Calculated properties

r²SCAN gives cubic K$_2$AcIO$_6$ in Fm$\bar{3}$m a number of electrons in occupied 5p states per I atom of 1.4, an occupied I 5p band centre relative to the VBM of -5.56 eV, a number of electrons in occupied 2p states per O atom of 4.9 and an occupied O 2p band centre relative to the VBM of -1.84 eV.
r2SCAN+rVV10 gives C4H4O6Pb in P212121 a number of electrons in occupied 2p states per C atom of 2.2, an occupied C 2p band centre relative to the VBM of -5.98 eV, a number of electrons in occupied 2p states per O atom of 4.7 and an occupied O 2p band centre relative to the VBM of -3.63 eV.
r²SCAN predicts that rhombohedral Ca$_2$IrZn$_3$ in R$\bar{3}$m has a number of electrons in occupied 5d states per Ir atom of 8.6, a centroid of the occupied Ir 5d PDOS (E$_F$ = 0) of -2.48 eV, a number of electrons in occupied 3d states per Zn atom of 10 and a centroid of the occupied Zn 3d PDOS (E$_F$ = 0) of -7.48 eV.
r²SCAN predicts that Ag6AuGa in P4/mmm has a number of electrons in occupied 4d states per Ag atom of 9.8, a centroid of the occupied Ag 4d PDOS (E$_F$ = 0) of -4.92 eV, a number of electrons in occupied 5d states per Au atom of 9.8, a centroid of the occupied Au 5d PDOS (E$_F$ = 0) of -4.32 eV, a number of electrons in occupied 4s states per Ga atom of 1.5 and a centroid of the occupied Ga 4s PDOS (E$_F$ = 0) of -6.37 eV.
r²SCAN gives monoclinic Yb$_2$AmTaO$_6$ in P2$_1$/c a number of electrons in occupied 5d states per Yb atom of 0.9, a centroid of the occupied Yb 5d PDOS (E$_F$ = 0) of -5.87 eV, a number of electrons in occupied 4f states per Yb atom of 13.6, a centroid of the occupied Yb 4f PDOS (E$_F$ = 0) of -0.65 eV, a number of electrons in occupied 6d states per Am atom of 1.0 and a centroid of the occupied Am 6d PDOS (E$_F$ = 0) of -6.01 eV.
r2SCAN+rVV10 predicts that triclinic C$_{16}$H$_{12}$Cl$_2$O$_2$S in P$\bar{1}$ has a number of electrons in occupied 3p states per S atom of 2.8, an occupied S 3p band centre relative to the VBM of -5.31 eV, a number of electrons in occupied 3p states per Cl atom of 5.1 and an occupied Cl 3p band centre relative to the VBM of -3.37 eV.
r2SCAN+rVV10 gives C16H12Br2CuN4 in P-1 a number of electrons in occupied 1s states per H atom of 0.7, an occupied H 1s band centre relative to the VBM of -6.14 eV, a number of electrons in occupied 4p states per Br atom of 5.7 and an occupied Br 4p band centre relative to the VBM of -1.03 eV.
r2SCAN+rVV10 gives triclinic C$_{14}$H$_{17}$N$_3$O$_4$ in P$\bar{1}$ a number of electrons in occupied 2p states per C atom of 2.7, an occupied C 2p band centre relative to the VBM of -5.13 eV, a number of electrons in occupied 1s states per H atom of 0.6, an occupied H 1s band centre relative to the VBM of -6.20 eV, a number of electrons in occupied 2p states per O atom of 4.7 and an occupied O 2p band centre relative to the VBM of -4.11 eV.
r²SCAN predicts that orthorhombic BaNiPuS$_3$ in Cmcm has a number of electrons in occupied 5p states per Ba atom of 6.0, a centroid of the occupied Ba 5p PDOS (E$_F$ = 0) of -13.60 eV, a number of electrons in occupied 3d states per Ni atom of 8.8, a centroid of the occupied Ni 3d PDOS (E$_F$ = 0) of -1.70 eV, a number of electrons in occupied 6d states per Pu atom of 2.5 and a number of electrons in occupied 5f states per Pu atom of 5.3.
r²SCAN predicts that rhombohedral Sr$_6$Cr$_9$O$_2$S$_{22}$ in R$\bar{3}$ has a number of electrons in occupied 3d states per Cr atom of 4.5, a centroid of the occupied Cr 3d PDOS (E$_F$ = 0) of -2.43 eV, a number of electrons in occupied 2p states per O atom of 4.9, a centroid of the occupied O 2p PDOS (E$_F$ = 0) of -4.54 eV, a number of electrons in occupied 3p states per S atom of 4.7 and a centroid of the occupied S 3p PDOS (E$_F$ = 0) of -2.83 eV.
r2SCAN+rVV10 predicts that K3La3CeSe8 in R-3m has a number of electrons in occupied 4f states per Ce atom of 1.0, an occupied Ce 4f band centre relative to the VBM of -0.33 eV, a number of electrons in occupied 4p states per Se atom of 4.8 and an occupied Se 4p band centre relative to the VBM of -1.00 eV.
r²SCAN predicts that ScCu2AgGa2 in P-3m1 has a number of electrons in occupied 4s states per Ga atom of 1.4, a centroid of the occupied Ga 4s PDOS (E$_F$ = 0) of -6.73 eV, a number of electrons in occupied 4p states per Ga atom of 2.7 and a centroid of the occupied Ga 4p PDOS (E$_F$ = 0) of -3.11 eV.
r2SCAN+rVV10 gives monoclinic C$_4$H$_{10}$Cl$_2$N$_6$O$_4$Zn in P2$_1$/c a number of electrons in occupied 3d states per Zn atom of 10, an occupied Zn 3d band centre relative to the VBM of -3.88 eV, a number of electrons in occupied 2p states per C atom of 1.7, an occupied C 2p band centre relative to the VBM of -6.36 eV, a number of electrons in occupied 2p states per O atom of 4.8 and an occupied O 2p band centre relative to the VBM of -3.27 eV.
r²SCAN predicts that tetragonal Ni$_2$CuGa in P4/mmm has a number of electrons in occupied 3d states per Ni atom of 8.9, a centroid of the occupied Ni 3d PDOS (E$_F$ = 0) of -1.74 eV, a number of electrons in occupied 3d states per Cu atom of 9.7, a centroid of the occupied Cu 3d PDOS (E$_F$ = 0) of -3.20 eV, a number of electrons in occupied 4s states per Ga atom of 1.3 and a centroid of the occupied Ga 4s PDOS (E$_F$ = 0) of -7.34 eV.
r²SCAN predicts that tetragonal BaOs$_2$P$_2$ in I4/mmm has a number of electrons in occupied 5p states per Ba atom of 6.0, a centroid of the occupied Ba 5p PDOS (E$_F$ = 0) of -14.00 eV, a number of electrons in occupied 5d states per Os atom of 7.3, a centroid of the occupied Os 5d PDOS (E$_F$ = 0) of -3.08 eV, a number of electrons in occupied 3p states per P atom of 3.7 and a centroid of the occupied P 3p PDOS (E$_F$ = 0) of -4.80 eV.
r2SCAN+rVV10 gives rhombohedral K$_4$Ce$_3$AcSe$_8$ in R$\bar{3}$m a number of electrons in occupied 3p states per K atom of 6.0, an occupied K 3p band centre relative to the VBM of -14.27 eV, a number of electrons in occupied 5d states per Ce atom of 1.7, a number of electrons in occupied 4f states per Ce atom of 1.2, an occupied Ce 4f band centre relative to the VBM of -0.23 eV and a number of electrons in occupied 6d states per Ac atom of 1.8.
r2SCAN+rVV10 gives C13H10AgF3N4O3S in P-1 a number of electrons in occupied 4d states per Ag atom of 9.8, an occupied Ag 4d band centre relative to the VBM of -2.14 eV, a number of electrons in occupied 2p states per C atom of 2.6, an occupied C 2p band centre relative to the VBM of -5.71 eV, a number of electrons in occupied 2p states per O atom of 4.8 and an occupied O 2p band centre relative to the VBM of -3.70 eV.
r2SCAN+rVV10 predicts that tetragonal C$_{20}$H$_{20}$S$_4$Sn in I$\bar{4}$ has a number of electrons in occupied 5s states per Sn atom of 1.0, an occupied Sn 5s band centre relative to the VBM of -7.71 eV, a number of electrons in occupied 5p states per Sn atom of 1.8, an occupied Sn 5p band centre relative to the VBM of -3.44 eV, a number of electrons in occupied 2p states per C atom of 3.2 and an occupied C 2p band centre relative to the VBM of -4.47 eV.
r2SCAN+rVV10 gives alpha-strontium hafnium selenide a number of electrons in occupied 5d states per Hf atom of 2.7, a number of electrons in occupied 4p states per Se atom of 4.9 and an occupied Se 4p band centre relative to the VBM of -2.12 eV.
r2SCAN+rVV10 gives monoclinic In$_6$GaBi$_2$ in C2/m a number of electrons in occupied 4p states per Ga atom of 1.7, a number of electrons in occupied 6s states per Bi atom of 1.7, a centroid of the occupied Bi 6s PDOS (E$_F$ = 0) of -10.71 eV, a number of electrons in occupied 6p states per Bi atom of 3.1 and a centroid of the occupied Bi 6p PDOS (E$_F$ = 0) of -2.79 eV.
r²SCAN predicts that tetragonal strontium tellurate in I4$_1$/a has a number of electrons in occupied 5s states per Te atom of 0.7, an occupied Te 5s band centre relative to the VBM of -7.96 eV, a number of electrons in occupied 5p states per Te atom of 1.3, an occupied Te 5p band centre relative to the VBM of -4.03 eV, a number of electrons in occupied 2p states per O atom of 5.0 and an occupied O 2p band centre relative to the VBM of -1.59 eV.
r²SCAN gives orthorhombic ZrFeAs in Pnma a number of electrons in occupied 4d states per Zr atom of 3.3, a centroid of the occupied Zr 4d PDOS (E$_F$ = 0) of -2.78 eV, a number of electrons in occupied 3d states per Fe atom of 6.7, a centroid of the occupied Fe 3d PDOS (E$_F$ = 0) of -2.88 eV, a number of electrons in occupied 4s states per As atom of 1.5 and a centroid of the occupied As 4s PDOS (E$_F$ = 0) of -12.63 eV.
r2SCAN+rVV10 gives tetragonal CaMnC in P4/nmm a number of electrons in occupied 3d states per Mn atom of 5.8, a centroid of the occupied Mn 3d PDOS (E$_F$ = 0) of -2.85 eV, a number of electrons in occupied 2p states per C atom of 3.7 and a centroid of the occupied C 2p PDOS (E$_F$ = 0) of -4.03 eV.
r2SCAN+rVV10 gives triclinic C$_{27}$H$_{29}$NO$_6$S in P1 a number of electrons in occupied 2p states per N atom of 3.8, an occupied N 2p band centre relative to the VBM of -3.78 eV, a number of electrons in occupied 3p states per S atom of 1.7 and an occupied S 3p band centre relative to the VBM of -7.14 eV.
r²SCAN predicts that orthorhombic Cu$_3$NbTe$_2$S$_2$ in Cmm2 has a number of electrons in occupied 5p states per Te atom of 4.4, an occupied Te 5p band centre relative to the VBM of -2.84 eV, a number of electrons in occupied 3p states per S atom of 4.6 and an occupied S 3p band centre relative to the VBM of -3.97 eV.
r2SCAN+rVV10 predicts that C14H13BrN2OS in P-1 has a number of electrons in occupied 2p states per C atom of 2.7, an occupied C 2p band centre relative to the VBM of -5.08 eV, a number of electrons in occupied 1s states per H atom of 0.7, an occupied H 1s band centre relative to the VBM of -5.71 eV, a number of electrons in occupied 2p states per O atom of 4.6 and an occupied O 2p band centre relative to the VBM of -3.30 eV.
r²SCAN gives YCo2Ge4 in Pnma a number of electrons in occupied 4d states per Y atom of 2.4, a centroid of the occupied Y 4d PDOS (E$_F$ = 0) of -3.52 eV, a number of electrons in occupied 3d states per Co atom of 8.0, a centroid of the occupied Co 3d PDOS (E$_F$ = 0) of -1.83 eV, a number of electrons in occupied 4s states per Ge atom of 1.4 and a centroid of the occupied Ge 4s PDOS (E$_F$ = 0) of -8.95 eV.
r²SCAN predicts that rhombohedral Sr$_4$N$_2$BrCl in R$\bar{3}$m has a number of electrons in occupied 2p states per N atom of 4.9, an occupied N 2p band centre relative to the VBM of -0.31 eV, a number of electrons in occupied 4p states per Br atom of 5.7, an occupied Br 4p band centre relative to the VBM of -4.16 eV, a number of electrons in occupied 3p states per Cl atom of 5.8 and an occupied Cl 3p band centre relative to the VBM of -4.88 eV.
r2SCAN+U gives orthorhombic MnTaO$_5$ in Pnma a number of electrons in occupied 3d states per Mn atom of 4.7, an occupied Mn 3d band centre relative to the VBM of -4.53 eV, a number of electrons in occupied 5d states per Ta atom of 2.3, an occupied Ta 5d band centre relative to the VBM of -4.36 eV, a number of electrons in occupied 2p states per O atom of 4.8 and an occupied O 2p band centre relative to the VBM of -3.11 eV.
r²SCAN predicts that orthorhombic NdEuCuS$_3$ in Pnma has a number of electrons in occupied 3p states per S atom of 4.7 and an occupied S 3p band centre relative to the VBM of -4.15 eV.
r2SCAN+rVV10 gives orthorhombic RbCuSe$_4$ in P2$_1$2$_1$2$_1$ a number of electrons in occupied 4p states per Rb atom of 6.0, an occupied Rb 4p band centre relative to the VBM of -10.87 eV, a number of electrons in occupied 3d states per Cu atom of 9.7, an occupied Cu 3d band centre relative to the VBM of -1.82 eV, a number of electrons in occupied 4p states per Se atom of 4.4 and an occupied Se 4p band centre relative to the VBM of -3.11 eV.
r²SCAN predicts that orthorhombic TaNb$_{12}$Sn$_3$ in Pmmm has a number of electrons in occupied 5p states per Sn atom of 2.8 and a centroid of the occupied Sn 5p PDOS (E$_F$ = 0) of -3.19 eV.